Computed values

r2SCAN on r2SCAN+rVV10 geometries gives an F atom (bonded to Ti of the surface; one of 2 alike) of reacted NF3 (split into N (on Si and Ti), F (on Si) and 2 × F (on Ti)) on bare C54-phase TiSi2(001) (coverage 0.64 per nm²) (remark: the thin slab distorts; the surface is metastable, as it has a lower form; other products may be lower) a ground-state QTAIM charge of F of -0.67 e, a Bader charge of F with the core hole (hole charge included) of 0.00 e and a core-hole-induced increase in the adsorbate's Bader electron count (overestimates CT) of 0.38. PBE0-D3(BJ)//ωB97X-D3(BJ) gives the gas-phase dissociation RhCl(PF3) → Rh(PF3) + Cl (remark: not checked against measurements; a ground state's spin is unsure) a BDE at 0 K of 3.25 eV. r2SCAN+rVV10//rev-vdW-DF2 predicts that the reaction RuO4* → RuO3* + O* on Ru(0001) precovered with 7.9 CO per nm² (1.02 nm² cell) (remark: the same calculation in rev-vdW-DF2 missed its lab check on clean surfaces' barriers; a bond is so stretched that an adsorbate may be little more than its pieces; an adsorbed state may be short-lived; it may split as it lands; a ligand has nearly left the adsorbed molecule; the top lies below the separated reactants or products) has an activation energy (E_a) relative to the adsorbed reactant state of -0.02 eV. HSE06 on r2SCAN+rVV10 geometries gives B in place of Al at the 180° domain wall on (21-30) in wurtzite AlN (an IDB* with a kink every 2½ cells, whose step moves those kinks, charge 0, one defect per 82 Å² of wall) (remark: not checked against measurements) a defect–domain-wall binding energy (positive = attractive) of 0.223 eV and a magnitude of the energy change of the defect from one domain to the other of 0.000 eV. r2SCAN+rVV10 predicts that the reaction SiCl4(g) + H* → SiCl3* + HCl(g) (exchange with a surface group; the two bonds swap partners) at a surface Si atom on Si(111) with hydrogen termination (1.15 nm² cell) has a surface-normal dipole of the simulation cell at the TS minus that of the surface before reaction (positive outwards) of -0.31 e Å, a Hirshfeld charge on the reacting H atom in the transition state of -0.04 e, a Hirshfeld charge on the reacting Cl atom in the transition state of -0.17 e and a change in outward dipole moment per cell from the pre-reaction to the post-reaction surface (any gaseous product removed) of -0.20 e Å. ωB97M-V//ωB97X-D3(BJ) predicts that gas-phase elimination of an atomic chlorine anion from GeCl2(C2H4)⁻ to leave GeCl(C2H4) (remark: not checked against measurements) has a ΔE_diss(0 K) of 1.42 eV. HSE06 on r2SCAN geometries gives a Zn atom (bonded to 4 O; 3.60 Å from the defect) at an O vacancy holding two H (charge 0; as two H on metals; the missing O was bonded to 1 In, 1 Ga and 1 Zn; nearest metals Ga at 1.7 Å, Zn at 1.8 Å, In at 2.7 Å, Zn at 2.8 Å and In at 3.5 Å) in InGaZnO4 in a low-density amorphous state at 5.24 g/cm³ (remark: such values missed their lab check; a learned potential made the glass) a nuclear quadrupole coupling constant C_Q of ⁶⁷Zn of 40.6 MHz. HSE06 gives a Mn substitutional on Hf in ordered Hf0.5Zr0.5O2 (Pc) (an ordered alloy, in its lowest form at each charge) (remark: the supercell may bias an open shell's anisotropy; not checked against measurements) a biaxial strain coefficient of the formation energy, (001) plane, tensile strain positive, charge state q = 0 of 57 meV/% and a strain derivative of the defect formation energy under uniaxial tension along [100], charge state 0 of -20 meV/%. scalar-relativistic LDA gives the nitrogen–neon neutral-atom pair in isolation (lowest electronic state found, relative to the separate atoms) (remark: not checked against measurements) an interaction energy ΔE_int at 0.07 Å of 9165.5 eV, an interaction energy ΔE_int at 0.1 Å of 5461.7 eV, an interaction energy ΔE_int at 0.125 Å of 3831.2 eV, an interaction energy ΔE_int at 0.15 Å of 2812.8 eV, an interaction energy ΔE_int at 0.2 Å of 1679.4 eV and an interaction energy ΔE_int at 0.25 Å of 1108.2 eV. r2SCAN gives AlN (wurtzite), B content 8.33% of cation sites ((0001) film at -3% biaxial strain, one quasi-random Al44B4N48 cell, uniform polarization reversal through the layered hexagonal structure) a P_s along c (ΔP/2) of 152.8 μC/cm2. LAK on r2SCAN geometries gives an O atom (bonded to 1 In, 1 Ga and 2 Zn; 3.09 Å from the defect) at an O vacancy (charge 0; the missing O was bonded to 1 Ga and 3 Zn; nearest metals Zn at 1.5 Å, Zn at 1.6 Å, Zn at 1.9 Å, Ga at 2.6 Å and Zn at 3.1 Å) in amorphous In-Ga-Zn oxide (In:Ga:Zn = 1:3:6) (remark: such values missed their lab check; a learned potential made the glass; includes a lasting rearrangement of the glass) a ¹⁷O QCC (C_Q) of -1.64 MHz. ωB97X-D3(BJ) predicts that gaseous Nb(O)H3⁻ (doublet, anion of: trihydridooxoniobium) has a d(Nb–O) of 1.714 Å, a shortest center-to-ligand Nb-H distance of 1.828 Å, a longest center-to-ligand Nb–H distance of 1.904 Å, a smallest H–Nb–H bond angle of 91 deg, a widest angle at niobium between two Nb–H bonds of 115 deg and a smallest ∠(H–Nb–O) of 107 deg. r2SCAN+rVV10 gives the reaction [C4H7O2]* + MoCl5 → Cl* + [C4H7O2]MoCl4 at a full inhibitor layer of butanoic acid (bound by nPrCOOH + OH* → C4H7O2* + H2O; 3.4 per nm²), less one molecule per cell, on a-SiO2 slab with 4.1 surface OH per nm² (1.45 nm² cell) (remark: one patch of a glass that a learned potential made; the slab has a lower form) a reacting Mo-O distance at the transition state of 2.30 Å, a reacting Cl-Si distance at the transition state of 2.28 Å, a reacting Mo-Cl distance at the transition state of 2.57 Å and a reacting O-Si distance at the transition state of 2.12 Å. HSE06 on r2SCAN geometries predicts that an In atom (bonded to 5 O at 2.07 to 2.30 Å) in amorphous In-Zn mixed oxide with a molar In-to-Zn ratio of 5:1 (defect-free, quenched sample 2) (remark: such values missed their lab check, which had only other elements; a learned potential made the glass) has a ¹¹⁵In quadrupolar coupling constant C_Q of -232 MHz. PBE0-D3(BJ)//ωB97X-D3(BJ) predicts that the PBr⁺ + F + 2e⁻ channel in electron ionization of gaseous PFBr (remark: not checked against measurements) has a thermochemical onset at 0 K of 13.75 eV. r2SCAN predicts that an In atom (neighbours O at 2.04, 2.08, 2.16 and 2.51 Å; nearest metal In at 3.10 Å; 1.86 Å from the defect) with the most spin in its sphere at an O vacancy (charge +1; the missing O was bonded to 3 In and 1 Ga; nearest metals In at 1.9 Å, In at 2.1 Å, Ga at 2.2 Å, In at 2.7 Å and Ga at 3.3 Å) in amorphous In-Ga mixed oxide with a molar In-to-Ga ratio of 2:1 (remark: not checked against measurements; a learned potential made the glass; this method's Ga and In couplings were 30 to 70% too small in two measured radicals; the isotropic part lacks core polarization; this form is never the stable one in HSE06) has a ¹¹⁵In isotropic hyperfine coupling constant of 3493 MHz, a principal value of A(¹¹⁵In) with the smallest magnitude of 3402 MHz, an A_mid(¹¹⁵In) (hyperfine principal value of intermediate magnitude) of 3408 MHz and a largest-magnitude principal value of the ¹¹⁵In hyperfine tensor of 3668 MHz.